Computed values

Crystal & System & Theory & Remark & log10 of the number of barrier crossings per second per free site from the gas at 1 Torr, 400 °C & log10 of the number of barrier crossings per second per free site from the gas at 1 Torr, 600 °C & log10 of the number of barrier crossings per second per free site from the gas at 1 Torr, 800 °C & log10 of the number of barrier crossings per second per free site from the gas at 1 Torr, 1000 °C & log10 k (s⁻¹) for barrier crossing from the adsorbed state, 400 °C & log10 k (s⁻¹) for barrier crossing from the adsorbed state, 600 °C \\
\hline
H-covered Si(001)-2×1 with rebonded SB steps & reaction BCl3(g) + H* → BCl2* + HCl(g) (exchange with a surface group; the two bonds swap partners) at a surface Si atom that is rebonded to a step, 4.73 nm² cell & transition-state theory on ωB97M-V//r²SCAN+rVV10 with a CCSD(T) cluster correction & not checked against measurements & -7.9 & -5.5 & -3.9 & -2.8 & 0.2 & 3.0 \\
otherwise H-covered Si(001)-2×1 & reaction SiH2Cl2(g) → SiH2Cl* + Cl* (dissociative adsorption; SiH2Cl goes to the C atom and Cl to the Si atom) at the two atoms of one dimer (bare Si and bare C), 2.36 nm² cell & transition-state theory on ωB97M-V//r²SCAN+rVV10 & r2SCAN+rVV10 missed its lab check on barriers & 4.2 & 3.7 & 3.3 & 3.1 & 11.4 & 11.5 \\